Simulation summary

Task: estimate the DD-PBE0 result for O-vacancy defect in a-InGaZnO4 cooled at 3 K ps⁻¹ (site-averaged, E_F at the CBM, relative to ½O2) (remark: a learned potential made the glass; not checked against measurements).
Answer: formation energy at charge +2 4.14 eV

Task: estimate the rev-vdW-DF2 result for cyclo[C(CHC)CHCHCHCH] adsorbed on Ru(0001) precovered with 2.0 CN per nm² (supercell area of 1.02 nm²) (remark: this method missed its lab check on clean surfaces).
Answer: formation energy relative to CH4(g) and H2(g) 5.51 eV and ΔΔE_ads vs. clean surface (positive = weaker binding) -0.04 eV